{"compound": "Ca4Sn2N", "space_group": "I41/amd", "method": "mBEEF", "electronic DOS in a window of about ±0.4 eV centered on the Fermi energy [states/eV per atom]": 0.440}
{"compound": "CdZnSe₂ (1 0 0)", "space_group": "Pmn2₁", "system": "6.2 Å thick", "method": "PET-OMAD-S (machine-learned potential)", "γ_surf [J/m²]": 0.3}
{"compound": "WReS₄", "space_group": "Pmmn", "system": "isolated sheet, 2 layers thick", "method": "vdW-DF3-opt2", "electronic DOS in a window of about ±0.2 eV centered on the Fermi energy [states/eV per atom]": 0.454}
{"compound": "orthorhombic ZnGeN₂", "space_group": "Pna2₁", "method": "HSE06", "computed direct band gap [eV]": 3.173, "experiment": "band gap 3.4 eV (vapor-liquid-solid grown, photoluminescence)"}
{"compound": "Hf4GaAsN2", "space_group": "P-6m2", "system": "(11-20) surface, 4.9 Å film", "method": "HSE06", "remark": "doubtful: it includes the strain energy of another functional's geometry", "γ_surf [J/m²]": 1.8}
{"compound": "BeSiSb₂", "space_group": "I4̄2d", "system": "Ge_Si defect, 25% Ge substitution", "method": "rVV10", "computed energy gap between occupied and unoccupied states [eV]": 0.158}
{"compound": "Mg₂RhAl₃", "space_group": "P6₃/mmc", "system": "Al_Rh⁰ defect, 36 atoms/cell", "method": "LAK", "electronic DOS in a window of about ±0.4 eV centered on the Fermi energy [states/eV per atom]": 0.312}
{"compound": "CaTiSb₂ (112̄0)", "space_group": "R3m", "system": "6.0 Å thick", "method": "HSE06", "remark": "doubtful: this k-mesh is coarse for a metal", "conduction band minimum below the vacuum level [eV]": 3.1}
{"compound": "In₆NP₂As₃", "space_group": "P1", "system": "Sn_As defect (site 1 of 3), 1 out of 12", "method": "HSE06", "computed widest band gap in the vicinity of the Fermi level [eV]": 0.208, "computed energy gap between occupied and unoccupied states [eV]": 0.000}
{"compound": "Pd₆InSn", "space_group": "P6̄m2", "method": "MACE-MPA-0 (machine-learned potential)", "bulk elastic modulus [GPa]": 136}
{"compound": "AuSn₄Sb₂ (1 0 0)", "space_group": "C2/m", "system": "11.9 Å thick", "method": "PBEsol", "workfunction [eV]": 4.0}
{"compound": "Co₂Ni₈Zn", "space_group": "C2/m", "method": "PET-OMat-S (machine-learned potential)", "V/N [Å3/atom]": 11}